Calculated properties

Crystal	System	Theory	Remark	Quadrupole coupling C_Q of ¹⁷O [MHz]
low-density amorphous InGaZnO4 (5.24 g/cm³)	O atom (bonded to 2 In and 2 Zn; 2.79 Å from the defect) at interstitial H (charge -1; as H on metal; nearest metals Ga at 1.6 Å, Zn at 2.4 Å, Zn at 2.4 Å, Zn at 2.8 Å and In at 3.0 Å)	LAK on r2SCAN geometries	such values missed their lab check; a learned potential made the glass; usually not the lowest form at this charge	-1.68